Computed values

Calculations on Zr2Cr2WRe [C2/m] with SevenNet-l3i5 (machine-learned potential) yield a lowest zone-center optical phonon frequency (negative if imaginary) of 69.14 cm⁻¹.

Calculations on cubic strontium hafnate [No. 221] (4 GPa) with PET-MAD-S 1.6 (machine-learned potential) yield a lowest zone-center optical phonon frequency (negative if imaginary) of 28.72 cm⁻¹.

Calculations on 2H-silicon ((0001) biaxial strain, ε = +2.4%) with GGA-PBEsol yield a lowest zone-center optical phonon frequency (negative if imaginary) of 94.17 cm⁻¹.

Calculations on CaSnO2 [P4mm] (on the lattice of PbSnO2) with PBEsol+D3(BJ) yield a lowest zone-center optical phonon frequency (negative if imaginary) of 162.4 cm⁻¹.

With LDA, we obtain for InTe (indium monotelluride) [No. 12] (in the InSe lattice) a lowest zone-center optical phonon frequency (negative if imaginary) of 31.62 cm⁻¹.

With MACE-MPA-0 (machine-learned potential), we obtain for B1 indium nitride (uniaxial [001] strain of +1.6%, laterally clamped) a lowest zone-center optical phonon frequency (negative if imaginary) of 133.7 cm⁻¹.

Calculations on ScBiSTe₂ [No. 160] with PBE+D3(BJ) yield a lowest zone-center optical phonon frequency (negative if imaginary) of 40.34 cm⁻¹.

Calculations on NiSi2 [Fm-3m] with GGA-PBE yield a lowest zone-center optical phonon frequency (negative if imaginary) of 303.8 cm⁻¹.

With GGA-PBEsol, we obtain for BaCl2 [P-62m] (-3% uniaxial strain along [0001]) a lowest zone-center optical phonon frequency (negative if imaginary) of 49.36 cm⁻¹ and an average high-frequency dielectric constant of 3.424.

Calculations on CuPt-ordered Ga2PAs [R3m] (+1.5% uniaxial strain along [11-20]) with r2SCAN+D3(BJ) yield a lowest zone-center optical phonon frequency (negative if imaginary) of 72.17 cm⁻¹.

With GFN1-xTB (tight binding), we obtain for wurtzite gallium arsenide ((0001) plane strained biaxially by +3%, remaining dimensions unchanged) a lowest zone-center optical phonon frequency (negative if imaginary) of 50.43 cm⁻¹.

With MACE-MPA-0 (machine-learned potential), we obtain for TaTiGe₂ [No. 166] a lowest zone-center optical phonon frequency (negative if imaginary) of 133.1 cm⁻¹.

Calculations on α-beryllium chloride ((100) biaxial strain, ε = -1%) with r2SCAN+D3(BJ) yield a lowest zone-center optical phonon frequency (negative if imaginary) of 75.06 cm⁻¹.

With PET-OMat-S (machine-learned potential), we obtain for W2MoSi6 [C222] (-2.4% biaxial strain in the (100) plane) a lowest zone-center optical phonon frequency (negative if imaginary) of 144.7 cm⁻¹.

Calculations on NbBiCl₈ [No. 12] with PBE+D3(BJ) yield a lowest zone-center optical phonon frequency (negative if imaginary) of 36.19 cm⁻¹.

Calculations on Sc2PtCdZn2 [Amm2] with PET-OMAD-S (machine-learned potential) yield a lowest zone-center optical phonon frequency (negative if imaginary) of 39.41 cm⁻¹.